SiO2 on the polar faces of GaN, N atom (bonded to 1 Si at 1.88 Å and 3 Ga at 1.89 to 1.97 Å; bonded to the added Si; 1.6 Å into the GaN from the interface at the Ga face (0001) of GaN) at a Ga dangling bond (backed by three N) with Si in place of the Ga (charge 0; 0.6 Å into the GaN from the interface at the Ga face (0001) of GaN) in a stack / PBEsol ΔSCF on HSE06 geometries (remark: atoms' shifts narrowly missed their lab check; one small model of the interface) / EB(N 1s) − ⟨EB⟩(N 1s inside defect-free GaN): -0.35 eV / initial-state contribution to the N 1s core-level shift relative to the mean line position inside defect-free GaN: -0.42 eV / total N 1s BE shift minus its initial-state part (ref. mean line inside defect-free GaN): 0.07 eV
Si3N4 on the polar faces of GaN, N atom (bonded to 3 Si at 1.71 to 1.76 Å; 3.6 Å from the defect's centre; 5.3 Å into the amorphous Si3N4 from the interface at the N face (000-1) of GaN) at an N vacancy (charge -1; 3.7 Å into the amorphous Si3N4 from the interface at the Ga face (0001) of GaN) in a stack / HSE06 ΔSCF (remark: atoms' shifts narrowly missed their lab check; one small model of the interface; includes a wider rearrangement of the stack; atoms move off their sites; a lower structure may be missing) / XPS binding-energy shift of N 1s from the same atom's defect-free value: -0.46 eV